Calculated properties

WAs2 (C2/m) | r²SCAN+rVV10 | net magnetic moment μ 0.00 Bohr magnetons per atom
triclinic cadmium pyroborate (P-1) | r2SCAN | theoretical density 5.14 g/cc | decomposition energy ΔEd (compound minus competing phases) -3 meV atom⁻¹ | cohesive energy 5.25 eV/atom
rhombohedral NaLuTe2 (R-3m), gap: HSE06, wavelength: 589, thickness: 500 | an independent-particle absorption spectrum (r²SCAN, shifted to HSE06's gap) | theoretical offset of the absorption edge above Eg 1.30 eV | real refractive index (589 nm) 2.80 | birefringence (λ = 589 nm) 0.262
rhombohedral Pt3Bi8 (R-3) | a learned potential, which relaxed it where DFT didn't | V (MLIP-relaxed) 26.62 Å^3/atom | MLIP formation energy of the MLIP-relaxed structure -0.104 eV/atom | energy above hull (E_hull) from relaxation with only a machine learning interatomic potential 61 meV atom⁻¹
(001) tetragonal GeVSe surface (P4/nmm) | r2SCAN | work function Φ 5.17 eV
cubic lanthanum hexaboride (Pm-3m) | r2SCAN | theoretical density 4.73 g/cc | decomposition energy ΔEd (compound minus competing phases) -183 meV atom⁻¹ | cohesive energy 6.50 eV/atom | density of states at the Fermi level 0.11 per eV per atom; vs lab value: density = 4.76 g/cm³, cohesive energy = 6.249 eV per atom (atomisation enthalpy at 298 K, laser-induced fluorescence)
C14 YRu2 | r2SCAN | Fermi-level spin polarization magnitude 11 %
(10-17) rhombohedral Ba2CuO2Cl surface (R-3m) | r²SCAN+rVV10 | surface energy γ 0.58 J m⁻²